DFT results

A Zr atom (in C9H17N2Zr; bonded to 2 N and 5 C, and to 2 N and Al of the surface) of reacted ZrCp(NMe2)3 (split into C9H17N2Zr (on Al and N) and C2H6N (on Al)) on bare AlN(10-10) (coverage 0.59 per nm²) was studied in PBEsol ΔSCF on r2SCAN+rVV10 geometries (remark: its lab check passed, but had no case like this; its calibration, in a metal, may not carry over; other products may be lower; less sure, as electrons probably drifted into a level that the hole pulls down; less sure for a transition metal in a compound), where its BE(Zr 3d5/2) relative to E_vac of the surface prior to adsorption (single-line experimental calibration) equals 186.43 eV.
A surface Zr atom (bonded to 6 O, and to Cl of the adsorbate; 1.6 Å below the adsorbate-free surface's top heavy atom; one of 2 alike) beside the adsorbed product of the step O-H* + TiCl4 → O-TiCl3* + HCl on hydroxylated monoclinic ZrO2(-111), with 4.5 bridging OH per nm² (coverage 0.75 per nm²) was studied in HSE06 ΔSCF on r2SCAN+rVV10 geometries (remark: its lab check passed, but had no case like this; its calibration, in a metal, may not carry over; the product may have lower forms; less sure for a transition metal in a compound), where its BE(Zr 3d5/2) relative to E_vac of the surface prior to adsorption (single-line experimental calibration) equals 186.18 eV.
A Zr atom (in Cl3Zr; bonded to 3 Cl, and to 2 F and O of the surface) of reacted ZrCl4 (split into Cl3F2Zr (with F2 from the slab, on O and Zn) and Cl (on Zn)) on fluorinated ZnO(10-10) surface of wurtzite, 11.9 F per nm² (areal coverage of 0.75 per square nanometer) was studied in PBEsol ΔSCF on r2SCAN+rVV10 geometries (remark: its lab check passed, but had no case like this; the surface is metastable, as it has a lower form; its calibration, in a metal, may not carry over; other products may be lower; less sure, as electrons probably drifted into a level that the hole pulls down; less sure for a transition metal in a compound), where its BE(Zr 3d5/2) relative to E_vac of the surface prior to adsorption (single-line experimental calibration) equals 188.91 eV.
A Zr atom (in C11H24N3Zr; bonded to 3 N and 5 C, and to O of the surface) of reacted ZrCp(NMe2)3 (turned into C11H24N3Zr (with H from the slab, on O)) on (001)-oriented anatase TiO2 after surface hydroxylation (4.7 × 10¹⁴ terminal OH groups/cm²) (areal coverage of 0.78 per square nanometer) was studied in HSE06 ΔSCF on r2SCAN+rVV10 geometries (remark: its lab check passed, but had no case like this; the real surface's full reconstruction is left out; its calibration, in a metal, may not carry over; other products may be lower; less sure for a transition metal in a compound), where its BE(Zr 3d5/2) relative to E_vac of the surface prior to adsorption (single-line experimental calibration) equals 185.87 eV.